Computed values

Within r2SCAN+rVV10//rev-vdW-DF2, θ-CuAl$_2$(101), Al/Cu-terminated, covered by an atomic Si adlayer (1.41 nm² surface supercell) (remark: not checked against measurements; the surface itself rearranges; lies above a mixture of thinner and denser layers in rev-vdW-DF2) is found to have an adlayer formation energy per adsorbate at 6.4/nm², with gaseous SiH$_4$ and H$_2$ as reference states of -0.17 eV and an adlayer formation energy per adsorbate at 8.5/nm², with gaseous SiH$_4$ and H$_2$ as reference states of -0.05 eV.
CH$_3$C/η2-CuAl(001) (Al/Cu-terminated, b < c < a setting) (1.23 nm² surface supercell) was studied in RPBE//rev-vdW-DF2 (remark: not checked against measurements; the surface itself rearranges; at best metastable in rev-vdW-DF2), where its adlayer formation energy per adsorbate at 9.7/nm², with gaseous CH$_4$ and H$_2$ as reference states equals 3.74 eV.
Within RPBE//rev-vdW-DF2, an adlayer of atomic F on Al/Ru-terminated RuAl(110) (1.01 nm² cell) (remark: not checked against measurements; at best metastable in rev-vdW-DF2) is found to have a mean reaction energy per adsorbate for forming the adlayer from F$_2$(g), at 11.8 nm⁻² of -3.08 eV.
Within rev-vdW-DF2, an adlayer of NH on Al-terminated D023-ZrAl3(110) (1.47 nm² cell) (remark: not checked against measurements; the surface itself rearranges; at best metastable in rev-vdW-DF2) is found to have an adlayer formation energy per adsorbate at 16.3/nm², with gaseous NH$_3$ and H$_2$ as reference states of -0.60 eV.
Within rev-vdW-DF2, Cl/NiAl(100) adlayer system with atomic Cl on the Al termination (1.0 nm² surface supercell) (remark: not checked against measurements) is found to have a mean reaction energy per adsorbate for forming the adlayer from Cl$_2$(g), at 10.0 nm⁻² of -2.54 eV and a mean reaction energy per adsorbate for forming the adlayer from Cl$_2$(g), at 12.1 nm⁻² of -2.16 eV.
an adlayer of acac on Al-terminated Ni2Al3(10-11) (1.21 nm² cell, acac: acetylacetonate) was studied in rev-vdW-DF2 (remark: not checked against measurements; a forced packing, past saturation), where its average formation energy per adsorbate at a coverage of 4.1 nm⁻², relative to gas-phase CH$_4$, H$_2$O and H$_2$ equals 3.24 eV.
an adlayer of EtCp on Ir(100) (1.86 nm² surface supercell) was studied in r2SCAN+rVV10//rev-vdW-DF2 (remark: not checked against measurements; a forced packing, past saturation), where its adlayer formation energy per adsorbate at 3.2/nm², with gaseous CH$_4$ and H$_2$ as reference states equals 5.34 eV and its adlayer formation energy per adsorbate at 3.8/nm², with gaseous CH$_4$ and H$_2$ as reference states equals 5.87 eV.